HSE06 predicts that gallium on the nitrogen site (Ga_N) in wurtzite GaN (charge +1, spin 3/2, about C3v symmetry, nucleus: Ga with 3 N at 1.92 Å and 1 Ga at 2.33 Å, 2.33 Å from the atom with the most spin, mean of 3 alike) has a ⁶⁹Ga quadrupole coupling constant of 32.7 MHz, an asymmetry parameter η of 0.01, a local spin population from Voronoi analysis of 0.209 electrons, a l = 0 projected spin population in the atom's PAW sphere of 0.021 electrons, a spin-up minus spin-down p occupation in the atom's PAW sphere of 0.105 electrons and a d contribution to the site's PAW-sphere spin magnetisation of 0.026 electrons.